Simulation summary

We ran DFT-PBEsol on SrPtSn$_3$ (space group Fmm2) and found that its calculated band gap is 0.0 eV.